Computed values

crystal  symmetry  case  theory  remark  result
ScZnInO4(11-20) slab  R3m  8.5 Å film  PBEsol  -  calculated energy band gap 1.89 eV
VFe2Al  Fm-3m  neutral Fe-on-Al antisite defect, 32-atom cell, from the pure elements  SevenNet-l3i5 (machine-learned potential)  -  formation energy E_f 1.10 eV
ZrSnS2Te2  P3m1  neutral Sn-on-S antisite (next to 3 Zr), 24-atom cell  PBE+D3(BJ)  -  average outward breathing displacement of the defect's nearest neighbours 0.101 Å; maximum host-atom displacement 0.198 Å
AsSbSTe2  R3m  Se atom occupying a S lattice site, 1 in 7  PET-OMAD-S (machine-learned potential)  -  ΔE_sub -0.13 eV
SiO2  -  (0001) slab, about 9 Å thick  revTPSS  -  calculated min. direct gap 3.887 eV
W4MoS10  Cm  sheet, 1 layer  PBE+D3(BJ)  -  calculated energy band gap 1.85 eV
Ti4NbRuC3N3  Pm  -  LAK  -  volume per atom 10.4 Å3/atom
TaIrTe4  Pmn2_1  atomically thin sheet, 1 layer  r2SCAN+D3(BJ)  -  formation enthalpy -0.32 eV atom⁻¹
ZrGe3O8  P2/m  -  TASK  -  calculated energy band gap 2.67 eV
YSc2In3N6(100) slab  C2/m  13.9 Å film  PBEsol  -  E_vac − E_CBM 3.01 eV
InMnO3  P63/mmc  neutral O vacancy (4-fold site), 30-atom cell  vdW-DF  not the ground state  electronic density of states near the Fermi level (within about 0.4 eV) 0.176 states/eV per atom; spin polarisation near the Fermi level 25.53 %; net spin magnetic moment per cell 23.35 Bohr magnetons; highest spin magnetic moment among all atomic sites 3.906 Bohr magnetons
orthorhombic FeB4  -  -  LDA  -  electronic density of states near the Fermi level (within about 0.2 eV) 0.354 states/eV per atom
GdSb(001) slab  Fm-3m  15.3 Å film  PBE  -  E_vac − EF 4.05 eV
Mn2Co3Ni3  P-4m2  Zn atom occupying a Ni lattice site (next to 4 Co, 4 Mn and 4 Ni), 16.7% Zn  PBE  -  lattice constant a 3.627 Å; average nearest-neighbor distance at the 12-coordinate dopant site 2.549 Å; volume change per atom 1.907 %
ZrNbZn2  Amm2  -  PBE  -  lattice constant a 4.109 Å; unit-cell parameter b 3.164 Å; c lattice constant 10.91 Å; ρ_calc 7.372 g/cm^3; ⟨dNN⟩ 2.664 Å; minimum interatomic distance 2.507 Å
Pt2GeSi(100) slab  Pmma  9.9 Å film  LDA  -  E_vac − EF 4.95 eV